Simulation summary

With r²SCAN, we obtain for monoclinic TcW8Sn7O32 (C2) a G of 42 GPa and a Young's modulus (Y) of 104 GPa.

Calculations on In5As3S3 (Pmm2) with r2SCAN+rVV10 yield a G of 15 GPa and a Young's modulus (Y) of 39 GPa.

Calculations on Li2Se2 (P-1) with r2SCAN+rVV10 yield a G of 15 GPa and a Young's modulus (Y) of 39 GPa.

With r2SCAN+rVV10, we obtain for chalcopyrite MgSiSb2 a G of 22 GPa and a Young's modulus (Y) of 58 GPa.

Calculations on tetragonal Ga8FeZr2 (P4/mmm) with r²SCAN yield a G of 50 GPa and a Young's modulus (Y) of 129 GPa.

With r²SCAN, we obtain for tetragonal BiGa24Nb7 (P4/mmm) a G of 71 GPa and a Young's modulus (Y) of 178 GPa.

Calculations on Magnéli phase Ti9O17 with r2SCAN+U yield a G of 98 GPa and a Young's modulus (Y) of 254 GPa.

Calculations on monoclinic Ti6CN3 (P21/m) with r²SCAN yield a G of 121 GPa and a Young's modulus (Y) of 306 GPa.